Simulation summary

GeSe (No. 36) by HSE06, on the structure from r2SCAN+D4 → HSE06 electronic dielectric constant 11.50
ordered Sn0.5Si0.5 (No. 186) by HSE06, on the structure from r2SCAN+rVV10 → HSE06 electronic dielectric constant 13.02